Calculated properties

[SevenNet-l3i5 (machine-learned potential)] MgScInC (P-6m2): shear modulus (Hill average) = 25.61 GPa, Young's modulus (Hill average) = 66.24 GPa, elastic constant C11 = 107.3 GPa, elastic constant C12 = 29.82 GPa, elastic constant C13 = 31.46 GPa, elastic constant C33 = 83.78 GPa